DFT results

When CaV₄O₉ [P4/n, no. 85] is calculated with r²SCAN+U (remark: the magnetic order is undecided), the largest atomic moment is 0.70 μB, the magnetisation is 0.00 T and the lead of parallel spins over the best other order is -3 meV per magnetic atom.